First-principles data

ωB97X-D3(BJ) gives gaseous Mo(allyl)(CO) (name: (allyl)(carbonyl)molybdenum) (remark: a ground state's spin is unsure) a shortest Mo–C bond length (central atom to ligand) of 1.868 Å, a longest Mo–C distance from the central atom to a ligand of 2.170 Å and a C-Mo-allyl angle of 92 degrees.
ωB97X-D3(BJ) gives gaseous MoCpBr (name: bromo(cyclopentadienyl)molybdenum) a shortest Mo–C bond length (central atom to ligand) of 2.156 Å, a longest Mo–C distance from the central atom to a ligand of 2.297 Å, a R_Mo–Br of 2.437 Å and a Br–Mo–Cp(centroid) of 174 degrees.
ωB97X-D3(BJ) gives gaseous MoEtCl3⁺ (doublet, rearranged, cation of: trichloro(ethyl)molybdenum) a shortest Mo–C interatomic distance of 2.016 Å and a shortest Mo–Cl interatomic distance of 2.170 Å.
ωB97X-D3(BJ) predicts that gaseous Mo(C6H6)(CO)⁺ (doublet, cation of: (benzene)(carbonyl)molybdenum) has a shortest Mo–C bond length (central atom to ligand) of 2.057 Å, a longest Mo–C distance from the central atom to a ligand of 2.304 Å and a C-Mo-C6H6 angle of 125 degrees.
ωB97X-D3(BJ) predicts that gaseous Mo(CO)4(PMe3) (name: tetracarbonyl(trimethylphosphine)molybdenum) has a shortest Mo–C bond length (central atom to ligand) of 1.920 Å, a longest Mo–C distance from the central atom to a ligand of 2.041 Å, a R_Mo–P of 2.463 Å, a min ∠C-Mo-C of 88 degrees, a largest angle subtended at Mo by two C atoms of 177 degrees and a smallest angle between Mo–C and Mo–P bonds at the same Mo atom of 89 degrees.
ωB97X-D3(BJ) predicts that gaseous MoMe6 (name: hexamethylmolybdenum) has a shortest Mo–C bond length (central atom to ligand) of 2.109 Å, a longest Mo–C distance from the central atom to a ligand of 2.163 Å, a min ∠C-Mo-C of 75 degrees and a largest angle subtended at Mo by two C atoms of 135 degrees.
ωB97X-D3(BJ) gives gaseous Mo(allyl)3 (name: tris(allyl)molybdenum) a shortest Mo–C bond length (central atom to ligand) of 2.186 Å, a longest Mo–C distance from the central atom to a ligand of 2.320 Å, a smallest allyl-Mo-allyl angle of 103 degrees and a largest allyl-Mo-allyl angle of 142 degrees.
PBE0-D3(BJ) predicts that gaseous Mo(EtCp)2H2 has a shortest centre–ligand Mo–C bond length of 2.226 Å, a longest Mo–C coordination distance at the Mo center of 2.336 Å, a Mo-H bond length (central atom to ligand) of 1.672 Å, an IAO partial charge of the central Mo atom of 0.65 e and a Bader partial charge on the Mo centre of 1.29 e.
ωB97X-D3(BJ) predicts that gaseous Mo(C2Me2)(CO)4 (name: (2-butyne)tetracarbonylmolybdenum) has a shortest Mo–C bond length (central atom to ligand) of 1.999 Å, a longest Mo–C distance from the central atom to a ligand of 2.099 Å, a min ∠C-Mo-C of 85 degrees, a largest angle subtended at Mo by two C atoms of 166 degrees, a smallest C-Mo-C2Me2 angle of 97 degrees and a largest C-Mo-C2Me2 angle of 131 degrees.
ωB97X-D3(BJ) gives gaseous Mo(iPr)F5⁺ (doublet, in loosely held pieces, cation of: pentafluoro(isopropyl)molybdenum) (remark: DFT may falsely share the charge between the ion's pieces) a shortest Mo–C interatomic distance of 3.385 Å and a shortest Mo–F interatomic distance of 1.774 Å.